{"formula": "Ti4FeRh", "sg": "P4/mmm", "xc": "WC", "density of states within about 0.4 eV of the Fermi level [states/eV per atom]": 1.001}
{"formula": "La2TiIr4Ge3", "sg": "P-4m2", "case": "neutral La_i center, cell size N_atoms = 30", "xc": "optB88-vdW", "remark": "doubtful: the average over energy may be far from the value at the Fermi level itself, and can even change the other way", "density of states within about 0.4 eV of the Fermi level [states/eV per atom]": 0.590}
{"formula": "Ti6WIr5", "sg": "Cmmm", "xc": "r2SCAN+D3(BJ)-ATM+SOC", "density of states within about 0.4 eV of the Fermi level [states/eV per atom]": 0.808}
{"formula": "Sc3Zn4Si2", "sg": "P-62m", "xc": "MS2", "density of states within about 0.4 eV of the Fermi level [states/eV per atom]": 0.337}
{"formula": "MnCo2Ge", "sg": "P4/mmm", "case": "Si substituting for Ge, 12.5% Si", "xc": "r²SCAN", "density of states within about 0.4 eV of the Fermi level [states/eV per atom]": 0.419, "spin polarisation near the Fermi level [%]": 48.59, "net spin moment of the cell [μB]": 40, "largest spin moment on one atom [μB]": 3.253}
{"formula": "Mg2TiSn", "sg": "P4/mmm", "case": "Cd_Mg center, 1/16 substitution", "xc": "HSE12", "density of states within about 0.4 eV of the Fermi level [states/eV per atom]": 0.363}
{"formula": "Sc2HfRu3", "sg": "P-3m1", "xc": "TM", "density of states within about 0.4 eV of the Fermi level [states/eV per atom]": 0.681}
{"formula": "A15 Nb3In", "xc": "rev-vdW-DF2", "density of states within about 0.4 eV of the Fermi level [states/eV per atom]": 1.318}
{"formula": "Mn2CuGe", "sg": "P4/mmm", "case": "neutral Ge vacancy, 32-atom cell", "xc": "r2SCAN+rVV10", "density of states within about 0.4 eV of the Fermi level [states/eV per atom]": 0.677, "spin polarisation near the Fermi level [%]": -38.70, "largest spin moment on one atom [μB]": 3.602}
{"formula": "ZrRu2Sn", "sg": "Fm-3m", "xc": "r2SCAN+SOC", "density of states within about 0.4 eV of the Fermi level [states/eV per atom]": 0.200}
{"formula": "FeSb2O6", "sg": "P42/mnm", "case": "neutral Fe vacancy, 36-atom cell", "xc": "optPBE-vdW", "density of states within about 0.4 eV of the Fermi level [states/eV per atom]": 0.215, "spin polarisation near the Fermi level [%]": -40.06, "net spin moment of the cell [μB]": 11.05, "largest spin moment on one atom [μB]": 3.872}
{"formula": "RuIr2NiAl4", "sg": "P4mm", "case": "Cu_Ir center (14-fold site), 1/8 substitution", "xc": "r²SCAN", "density of states within about 0.4 eV of the Fermi level [states/eV per atom]": 0.294}
{"formula": "Cu3ZnAl2", "sg": "Imma", "case": "neutral Al_Zn center, cell size N_atoms = 24", "xc": "HSE06", "density of states within about 0.4 eV of the Fermi level [states/eV per atom]": 0.153}
{"formula": "CsBiN", "sg": "C2/m", "case": "P_N center, 1/8 substitution", "xc": "PBEsol", "density of states within about 0.4 eV of the Fermi level [states/eV per atom]": 0.525}
{"formula": "Y6AuAg5", "sg": "P2/m", "case": "Zn_Au center, 1/4 substitution", "xc": "r2SCAN+rVV10", "density of states within about 0.4 eV of the Fermi level [states/eV per atom]": 0.644}
{"formula": "Ti5Ru6Zn", "sg": "Immm", "case": "neutral Zn_Ru center (next to 6 Ru, 6 Ti and 2 Zn), cell size N_atoms = 24", "xc": "r2SCAN+SOC", "density of states within about 0.4 eV of the Fermi level [states/eV per atom]": 0.385}
{"formula": "Sc6CoAg2", "sg": "Amm2", "case": "neutral V_Ag center, cell size N_atoms = 27", "xc": "PBEsol", "density of states within about 0.4 eV of the Fermi level [states/eV per atom]": 1.435}
{"formula": "Ti5Co3", "sg": "P4/mmm", "case": "Pd substituting for Co (13-fold site), 1 in 12", "xc": "PBEsol", "density of states within about 0.4 eV of the Fermi level [states/eV per atom]": 0.990, "spin polarisation near the Fermi level [%]": 0.33, "net spin moment of the cell [μB]": 2.284, "largest spin moment on one atom [μB]": 0.467}
{"formula": "NiSi2 (nickel disilicide)", "sg": "I4/mmm", "case": "at a (001) biaxial strain of -0.75%", "xc": "r²SCAN", "density of states within about 0.4 eV of the Fermi level [states/eV per atom]": 0.269}
{"formula": "MgCuSi", "sg": "P31m", "case": "neutral V_Si center (next to 6 Cu and 3 Mg), cell size N_atoms = 27", "xc": "r²SCAN", "density of states within about 0.4 eV of the Fermi level [states/eV per atom]": 0.345}
{"formula": "Ti2FeRh5B2", "sg": "P4/mbm", "xc": "r²SCAN", "density of states within about 0.4 eV of the Fermi level [states/eV per atom]": 0.648, "spin polarisation near the Fermi level [%]": -5.84, "largest spin moment on one atom [μB]": 3.389}
{"formula": "hcp ruthenium metal", "sg": "P63/mmc", "case": "substitutional vanadium impurity, 2.78% V doping", "xc": "HSE06", "density of states within about 0.4 eV of the Fermi level [states/eV per atom]": 0.629}
{"formula": "A15 V3Pd", "case": "Rh_Pd center, 1/8 substitution", "xc": "r2SCAN+SOC", "density of states within about 0.4 eV of the Fermi level [states/eV per atom]": 1.226}
{"formula": "Ti5C3Si2", "sg": "C2/m", "xc": "vdW-DF-cx", "density of states within about 0.4 eV of the Fermi level [states/eV per atom]": 0.347}